{"formula": "C49 TiSi2", "sg": "Cmcm", "case": "(001) surface, 10.7 Å film", "measured": "TiSi2 (Fddd): work function = 3.95 eV", "xc": "DFT (PBEsol)", "WF [eV]": 4.47}
{"formula": "monoclinic cobalt diarsenide (001)", "case": "5.3 Å slab", "xc": "DFT (PBEsol)", "WF [eV]": 4.63}
{"formula": "tetragonal Pd₅ScI₂", "sg": "I4/mmm, #139", "case": "2D sheet, number of layers: 2", "xc": "PBE+D3(BJ)", "WF [eV]": 4.47}
{"formula": "tungsten(IV) oxide", "case": "P substituting for O in a sheet, doped with 7.14% phosphorus", "xc": "DFT (PBEsol)", "remark": "doubtful", "WF [eV]": 6.86}
{"formula": "NbPt2", "sg": "Immm", "case": "(001) surface, 16.9 Å film", "xc": "DFT (PBEsol)", "WF [eV]": 5.33}
{"formula": "orthorhombic WTaO₄ (100)", "sg": "Cmmm, #65", "case": "7.0 Å slab", "xc": "DFT (PBEsol)", "WF [eV]": 5.03}
{"formula": "TiZrN2", "sg": "P4/mmm", "case": "(110) surface, 11.0 Å film", "xc": "r²SCAN+SOC", "WF [eV]": 2.30}
{"formula": "HfTiTe4", "case": "sheet", "xc": "AM05", "WF [eV]": 4.80}
{"formula": "GdS", "sg": "Fm-3m", "case": "(110) surface, 3.9 Å film", "xc": "DFT (r2SCAN)", "remark": "not the ground state", "WF [eV]": 3.15}
{"formula": "tetragonal VTaC₂ (110)", "sg": "P4/mmm, #123", "case": "4.3 Å slab", "xc": "WC", "WF [eV]": 3.65}
{"formula": "monoclinic Ni₂GeSi (010)", "sg": "P2₁/m, #11", "case": "6.8 Å slab", "xc": "DFT-LDA", "WF [eV]": 4.88}
{"formula": "orthorhombic zirconium pentatelluride", "sg": "Cmcm, #63", "case": "2D sheet, 1-layer-thick film", "xc": "PBE+D3(BJ)", "remark": "doubtful", "WF [eV]": 4.35}
{"formula": "monoclinic NiPdGeSi (001)", "sg": "P2₁, #4", "case": "5.6 Å slab", "xc": "r²SCAN+rVV10", "WF [eV]": 4.73}
{"formula": "monoclinic TiZrSi₄ (001)", "sg": "P2/c, #13", "case": "6.4 Å slab", "xc": "DFT (PBEsol)", "WF [eV]": 4.20}
{"formula": "CaC2-type lutetium dicarbide (100)", "case": "5.3 Å slab", "xc": "revPBE+D3(BJ)", "WF [eV]": 3.20}
{"formula": "cubic Fe₂TaSc (110)", "sg": "Fm3̄m, #225", "case": "8.6 Å slab", "xc": "DFT (r2SCAN)", "remark": "doubtful", "WF [eV]": 4.28}